Simulation summary

GeSi₂N₄ (010) (space group P2₁/m), t_film = 7.4 Å; PBE+D3(BJ); calculated band gap: 1.09 eV
LaAgCu (space group P6̄m2); DFT (PBE); mean density of states in a window of roughly ±0.2 eV centred on E_F: 0.705 states/eV per atom; average band velocity magnitude at E_F: 4.853 10⁵ m/s
ScAlN2 (space group R3m), (11-20) surface, 6.5 Å film; DFT (LDA); γ_surf: 1.74 J/m²
TiGeSi (100) (space group Fdd2), t_film = 4.9 Å; DFT (PBEsol); avg. NN distance r_NN: 2.357 Å; film thickness t from the outermost nuclear positions: 3.209 Å; shortest interatomic distance: 2.291 Å
Pb2SeTe (space group R-3m), (11-20) surface, 4.4 Å film; DFT (LDA); avg. NN distance r_NN: 2.841 Å; film thickness t from the outermost nuclear positions: 2.289 Å; shortest interatomic distance: 2.792 Å
Ag, (0001)-cut slab, roughly 10 Å in thickness, outermost Ag sites occupied by Au; RPBE+D3+SOC (remark: doubtful); mean density of states in a window of roughly ±0.2 eV centred on E_F: 0.286 states/eV per atom
MgZnO₂ (112̄0) (space group R3m), t_film = 8.1 Å; DFT (PBE); valence band maximum below the vacuum level: 5.46 eV
Mo₂SeTe₃ (space group P3m1), Cr substitutional on Mo (Cr(Mo)) (next to 6 Te), biaxial ε_∥ = -2.25% on (0001), doping level 1/8; optB88-vdW (remark: doubtful); calculated maximum bandgap in the neighbourhood of the Fermi energy: 0.541 eV; calculated occupied-unoccupied gap: 0.541 eV